Simulation summary

crystal & space group & case & method & result \\
\hline
Zn₂Al₂Se₅ & P2₁ & arsenic dopant on a selenium site (As(Se)) & r2SCAN, against HSE06's band edges & EC − ED 3.05 eV; EA − EV 1.44 eV; trap depth of the deepest defect level, relative to the nearest band edge 1.44 eV; photon energy at the acceptor emission maximum 1.12 eV; classical capture barrier height in the configuration coordinate diagram 0.50 eV \\
AgZnAuSiTe₄ & I4̄ & hydrogen in an interstitial position (Hᵢ) & r2SCAN, against HSE06's band edges & EC − ED 0.62 eV; EA − EV 0.48 eV; trap depth of the deepest defect level, relative to the nearest band edge 0.48 eV; H⁺ interstitial formation energy at the top of the valence band (chemical potential from H₂ gas) 1.12 eV \\
tetragonal YOF & P4/nmm & hydrogen in an interstitial position (Hᵢ) & r2SCAN, against HSE06's band edges & EC − ED 3.07 eV; trap depth of the deepest defect level, relative to the nearest band edge 3.07 eV; EA − EV 3.57 eV; H⁺ interstitial formation energy at the valence band edge -1.26 eV \\
HfZrO₂Se₂ & P2₁ & nitrogen dopant on an oxygen site (N(O)) & r2SCAN, against HSE06's band edges & EC − ED 2.56 eV; EA − EV 0.47 eV; trap depth of the deepest defect level, relative to the nearest band edge 0.47 eV; photon energy at the acceptor emission maximum 2.11 eV; classical capture barrier height in the configuration coordinate diagram 2.33 eV \\
Mg₂BeAsBr₃ & P3̄m1 & hydrogen in an interstitial position (Hᵢ) & r2SCAN+rVV10, against HSE06's band edges & EC − ED 1.63 eV; EA − EV 0.52 eV; trap depth of the deepest defect level, relative to the nearest band edge 0.52 eV; H⁺ interstitial formation energy at the valence band edge 1.75 eV \\
Al2SbAs & P63mc & interstitial H & r2SCAN+rVV10, against HSE06's band edges & EC − ED 0.87 eV; EA − EV 0.23 eV; trap depth of the deepest defect level, relative to the nearest band edge 0.23 eV; H⁺ interstitial formation energy at the valence band edge 1.61 eV \\
SiTe₂ & I4̄2d & antimony dopant on a tellurium site (Sb(Te)) & r2SCAN+rVV10, against HSE06's band edges & EC − ED 1.47 eV; dopant acceptor level above the VBM 0.94 eV; trap depth of the deepest defect level, relative to the nearest band edge 0.61 eV \\
herzenbergite (SnS) & - & hydrogen in an interstitial position (Hᵢ) & r2SCAN+rVV10, against HSE06's band edges & EC − ED 0.47 eV; EA − EV 0.67 eV; trap depth of the deepest defect level, relative to the nearest band edge 0.47 eV; H⁺ interstitial formation energy at the valence band edge 0.96 eV \\
Ga2Al7As9 & P63cm & Ga vacancy & r2SCAN+rVV10, against HSE06's band edges & EC − ED 1.67 eV; EA − EV 0.55 eV; trap depth of the deepest defect level, relative to the nearest band edge 0.92 eV \\
ordered In₀.₅Al₀.₅As & Pna2₁ & hydrogen in an interstitial position (Hᵢ) & r2SCAN, against HSE06's band edges & EC − ED 0.69 eV; trap depth of the deepest defect level, relative to the nearest band edge 0.69 eV; EA − EV 0.91 eV; H⁺ interstitial formation energy at the valence band edge 1.08 eV \\
Na2PdSe2 & Immm & interstitial H & r2SCAN+rVV10, against HSE06's band edges & EC − ED 0.21 eV; EA − EV 0.83 eV; trap depth of the deepest defect level, relative to the nearest band edge 0.21 eV; H⁺ interstitial formation energy at the valence band edge 0.79 eV \\
SrSiO₃ & P1̄ & nitrogen dopant on an oxygen site (N(O)) & r2SCAN, against HSE06's band edges & EC − ED 5.09 eV; depth of the deepest N level 2.49 eV; EA − EV 2.49 eV \\